Computed values

PBEsol ΔSCF on r2SCAN+rVV10 geometries predicts that an O atom (bonded to H and C; donating an H bond to O) of intact adsorbed acetylacetone (enol) on bare diamond(100), with symmetric dimers (2×1) (coverage 0.99 per nm²) (remark: not checked against measurements; at best metastable, as a reacted form is lower) has a core-level O 1s binding-energy shift (relative to O bonded to H and C in gaseous Hacac) of -1.28 eV. r2SCAN ΔSCF on HSE06 geometries gives an O atom (bonded to 3 Al at 1.85 to 1.94 Å; 5.0 Å from the defect's centre; 0.6 Å into the amorphous Al2O3 from the interface) at an O vacancy (charge +2; 1.0 Å into the amorphous InGaZn4O7 from the interface) in a stack of all-amorphous Al2O3-on-InGaZn4O7 stack (remark: atoms' shifts narrowly missed their lab check; one small model of the interface; includes a wider rearrangement of the stack) a core-level O 1s binding-energy shift (relative to the mean line inside the amorphous Al2O3 without the defect) of 1.26 eV. HSE06 ΔSCF on r2SCAN geometries predicts that an O atom (neighbours Ga at 1.82 Å (which has 4 O), Ga at 1.82 Å (4 O), Zn at 2.39 Å (5 O); 2.96 Å from the defect) at interstitial H (charge -1; as H on metal; nearest metals Ga at 1.5 Å, Ga at 2.5 Å, Ga at 2.8 Å, Ga at 3.0 Å and Ga at 3.1 Å) in amorphous Ga-Zn oxide (Ga:Zn = 2:1) (remark: not checked against measurements; a learned potential made the glass; usually not the lowest form at this charge; without the cell's charged background, about 0.2 eV higher per unit of positive charge) has a core-level O 1s binding-energy shift (relative to its element's mean in the defect-free film) of -0.65 eV. HSE06 ΔSCF on r2SCAN+rVV10 geometries predicts that an O atom (in GeH3O3; bonded to H and O; accepting an H bond from O, donating an H bond to O) of the adsorbed product of the step O-GeH3* + O3 → O-GeH2(OOOH)* (earlier: Ge2H6 binds at O-H and loses GeH3 as GeH4; GeH3 = germyl) on OH-terminated α-cristobalite SiO2(101) bearing 4.9 single Si–OH groups per square nanometer (coverage = 0.61/nm2) (remark: not checked against measurements; the product may have lower forms) has a core-level O 1s binding-energy shift (relative to O bonded to O in gaseous O3) of -2.19 eV. LAK ΔSCF on r2SCAN geometries predicts that an O atom (bonded to 4 Hf at 2.14 to 2.25 Å; 3.6 Å from the defect's centre; 4.2 Å into the monoclinic HfO2(010) from the electrode's outer plane) at F on O's site (2.4 Å into the monoclinic HfO2(010) from the electrode's outer plane) in a stack of monoclinic HfO2(010) between Pt(111) electrodes (remark: atoms' shifts narrowly missed their lab check; one small model of the interface; the shift's zero is unsure by a few tenths of an eV) has a core-level O 1s binding-energy shift (relative to the mean line 3 to 5.5 Å from the metal in the monoclinic HfO2(010) without the defect) of 0.13 eV. HSE06 ΔSCF on r2SCAN geometries gives an O atom (neighbours Zn at 1.94 Å (which has 5 O), In at 2.10 Å (6 O), In at 2.14 Å (6 O), In at 2.28 Å (5 O)) in amorphous In-Zn oxide (In:Zn = 1:2) (defect-free, quenched sample 5) (remark: not checked against measurements; a learned potential made the glass) a core-level O 1s binding-energy shift (relative to its element's mean in the defect-free film) of -0.20 eV. PBEsol ΔSCF on r2SCAN geometries gives an O atom (bonded to 1 B at 1.39 Å, 1 Si at 1.64 Å and 1 Mo at 2.38 Å; bonded to the added B; 2.3 Å into the amorphous SiO2 from the electrode's outer plane) at interstitial B (1.7 Å into the amorphous SiO2 from the electrode's outer plane) in a stack of amorphous SiO2 between Mo(110) electrodes with 1.8 more O per nm² (remark: atoms' shifts narrowly missed their lab check; one small model of the interface; the stack has a lower, rebuilt form; includes a wider rearrangement of the stack) a core-level O 1s binding-energy shift (relative to the same atom without the defect) of 1.92 eV, an initial-state part of the O 1s shift (relative to the same atom without the defect) of 1.27 eV and a final-state (screening) part of the O 1s shift (relative to the same atom without the defect) of 0.65 eV. r2SCAN ΔSCF gives an O atom (bonded to 2 W at 1.99 to 2.11 Å and 1 Hf at 2.04 Å; 2.9 Å from the defect's centre; 1.3 Å outside the electrode's outer plane that the polarization points away from) at N on O's site (1.3 Å outside the electrode's outer plane that the polarization points away from) in a stack of orthorhombic Hf0.5Zr0.5O2 between W(001) electrodes with 6.0 more O per nm² (remark: atoms' shifts narrowly missed their lab check; one small model of the interface; the stack has a lower, rebuilt form) a core-level O 1s binding-energy shift (relative to the same atom without the defect) of -0.13 eV. r2SCAN ΔSCF on HSE06 geometries gives an O atom (bonded to 1 H at 0.97 Å and 2 Al at 1.81 to 2.01 Å; bonded to the added H; 2.9 Å into the amorphous Al2O3 from the interface at the Ga face (0001) of GaN) at interstitial H (charge +1; 2.6 Å into the amorphous Al2O3 from the interface at the Ga face (0001) of GaN) in a stack of Al2O3-on-GaN heterostructure with (0001) substrate orientation (remark: atoms' shifts narrowly missed their lab check; one small model of the interface; the glass has partly ordered) a core-level O 1s binding-energy shift (relative to the same atom without the defect) of 2.56 eV. HSE06 ΔSCF on r2SCAN geometries gives an O atom (neighbours Ga at 1.87 Å (which has 5 O), In at 2.04 Å (4 O), In at 2.07 Å (6 O); 2.73 Å from the defect) at interstitial H (charge -1; as H on metal; nearest metals Ga at 1.6 Å, In at 2.0 Å, In at 3.3 Å, Ga at 3.4 Å and Ga at 3.5 Å) in amorphous InGaO_x (In/Ga = 1/5) (remark: not checked against measurements; a learned potential made the glass; usually not the lowest form at this charge; without the cell's charged background, about 0.2 eV higher per unit of positive charge) a core-level O 1s binding-energy shift (relative to its element's mean in the defect-free film) of -0.27 eV. PBEsol ΔSCF on HSE06 geometries gives an O atom (bonded to 1 N at 1.39 Å and 2 Ga at 1.92 to 2.02 Å; bonded to the added N; 1.9 Å into the amorphous In3GaZn2O8 from the interface) at an O vacancy with added NH (charge +6; 0.6 Å into the amorphous In3GaZn2O8 from the interface) in a stack of all-amorphous Al2O3-on-In3GaZn2O8 stack (remark: atoms' shifts narrowly missed their lab check; one small model of the interface; includes a wider rearrangement of the stack; an unsure alignment; atoms move off their sites; the passivant doesn't stay bonded at the defect) a core-level O 1s binding-energy shift (relative to the same atom without the defect) of 3.70 eV, an initial-state part of the O 1s shift (relative to the same atom without the defect) of 3.47 eV and a final-state (screening) part of the O 1s shift (relative to the same atom without the defect) of 0.23 eV. r2SCAN ΔSCF gives F on O's site next to Mg on Al's site in rhombohedral LaAlO3 [R-3c] (charge 0, atom: O with 1 Al at 1.85 Å, 1 Mg at 1.99 Å and 4 La at 2.46 to 2.91 Å, 2.0 Å from the defect) (remark: such values missed their lab check) a core-level O 1s binding-energy shift (relative to the perfect crystal) of -0.34 eV, an initial-state part of the O 1s shift (relative to the perfect crystal) of -0.33 eV and a final-state (screening) part of the O 1s shift (relative to the perfect crystal) of -0.01 eV.